DFT results

DFT-LDA predicts that Fe1 La1 O3 [R-3c, #167] (spin-parallel state) has a net magnetic moment μ of 0.58 μB per atom. When Fe1 La1 O3 (orthorhombic perovskite, Pnma) is measured, the saturation moment per atom is 0.0088 μB (single crystal, in a saturating field, weak ferromagnetic moment of canted antiferromagnet, bulk). HSEsol predicts that Pt9AuSn2 [P4/mmm] (+2% biaxial strain in the (001) plane) has a N(E) within ~0.4 eV of E_F of 0.621 states/eV per atom and a mean in-plane stress σ_∥ (positive = tensile) of 2.777 GPa. DFT (PBEsol) gives Al6 Ir2 Nb1 [Fmmm, #69] a calculated density of 8.058 g cm⁻³, an avg. NN distance r_NN of 2.609 Å, a length of lattice vector a of 4.546 Å, a unit cell dimension b of 8.439 Å, a c-axis length of 13.73 Å and an average nearest-neighbor distance at the 14-coordinate Ir site of 2.840 Å. PET-OMat-S (machine-learned potential) predicts that Ni1 Ta1 [Pm-3m, #221] (remark: without LO-TO splitting) has a highest phonon wavenumber at q = 0 (without LO–TO splitting) of 143 cm⁻¹. r2SCAN meta-GGA gives Co7 Zr1 [Fm-3m, #225] (in the ZrIr7 lattice) a net magnetic moment μ of 1.39 μB per atom. rVV10 predicts that S2 Se4 Ta1 W2 [P3m1, #156] (under 4 GPa) has an atomic volume of 20.0 Å3/atom. MEAM (force field) predicts that CoPd2 [Immm] (+0.75% biaxial strain in the (001) plane) has an energy difference ΔE with respect to the unstrained lattice of 2.256 meV atom⁻¹ and a mean in-plane stress σ_∥ (positive = tensile) of 3.549 GPa. r²SCAN+D3(BJ) predicts that Ta6Te3S [Amm2] (at 6 GPa) has an atomic volume of 19.8 Å3/atom. SevenNet-l3i5 (machine-learned potential) gives Al2 Ba1 O6 Zr1 [R32, #155] (under 3 GPa) an atomic volume of 10.9 Å3/atom. r2SCAN meta-GGA gives InPSTe2 [Imm2] a maximum first-shell S–neighbour separation r_max of 2.986 Å. r2SCAN meta-GGA predicts that Rb1 Sc5 Se4 Te4 [Cm, #8] ((001) biaxial strain, ε = +1.2%) has a length of lattice vector a of 21.04 Å, a unit cell dimension b of 4.085 Å, a c-axis length of 10.01 Å, a calculated density of 4.556 g cm⁻³, an avg. NN distance r_NN of 2.829 Å and a min. Rb–1NN distance of 3.740 Å. HSE06+D3(BJ) predicts that As4 Mg1 O8 [P-1, #2] has a calculated energy band gap of 2.45 eV. HLE17 predicts that S1 Sb2 Te2 [P2/m, #10] (under uniaxial strain of +2% in the [010] direction, other dimensions fixed) has an optical transition energy (median) of 2.058 eV. optB88-vdW gives Bi1 H1 In1 Rb1 [P3m1, #156] a bulk modulus B of 20 GPa. GFN1-xTB (tight binding) gives Nb8Pt [Fmmm] an atomic volume of 18.4 Å3/atom. SevenNet-0 (machine-learned potential) predicts that Cs5KP2 [P-6m2] has a formation energy of -0.19 eV atom⁻¹. PBE0@PBE predicts that Ge3 Se3 Sn1 Te1 [Pm, #6] (+2.4% biaxial strain in (001), no Poisson relaxation) has a calculated energy band gap of 1.81 eV. optB88-vdW predicts that Al2 Co3 Ni1 [Cm, #8] (remark: doubtful: it includes the strain energy of another functional's geometry) has a formation energy of -0.24 eV atom⁻¹. r2SCAN meta-GGA gives Fe3 Ru4 Si1 [I4/mmm, #139] a calculated density of 9.730 g cm⁻³, an avg. NN distance r_NN of 2.537 Å, a length of lattice vector a of 4.166 Å, a c-axis length of 11.80 Å and an average nearest-neighbor distance at the 12-coordinate Ru site of 2.677 Å. PET-MAD-S 1.6 (machine-learned potential) predicts that Au1 Cu4 Hf1 [F-43m, #216] (remark: without LO-TO splitting) has a highest phonon wavenumber at q = 0 (without LO–TO splitting) of 349 cm⁻¹. DFT (PBEsol) predicts that Co3 Fe1 Mn1 Ni3 [Cccm, #66] ((001) biaxial strain, ε = -1%) has a N(E) within ~0.4 eV of E_F of 1.247 states/eV per atom, a spin polarization P close to the Fermi level of -2.92 %, a maximum spin magnetic moment on a single atom of 2.619 μ_B, an energy difference ΔE with respect to the unstrained lattice of 1.583 meV atom⁻¹ and a mean in-plane stress σ_∥ (positive = tensile) of -2.658 GPa. r²SCAN-L gives Co1 Pd5 [Cmmm, #65] (spin-parallel state) a maximum spin magnetic moment on a single atom of 2.164 μ_B. rSCAN gives Cr1 O6 Rh1 Tl1 [P312, #149] a spin polarization P close to the Fermi level of -24.69 %. HSE06 hybrid DFT predicts that BaEu2Cu6Al3 [C2/m] has a net magnetic moment μ of 1.25 μB per atom.